An added Mg atom (bonded to 5 O at 1.91 to 2.08 Å; 3.1 Å into the amorphous HfO2 from the electrode's outer plane) at Mg on Hf's site (3.1 Å into the amorphous HfO2 from the electrode's outer plane) in a stack of amorphous HfO2 sandwiched between TiN(001) electrodes with 5.2 additional O atoms/nm² was studied in LAK ΔSCF on r2SCAN geometries (remark: atoms' shifts narrowly missed their lab check; one small model of the interface; the stack has a lower, rebuilt form; the oxide's binding energies are probably too high), where its magnesium 2p photoelectron binding energy E_b below the Fermi level, calibrated to one experimental reference line equals 49.59 eV.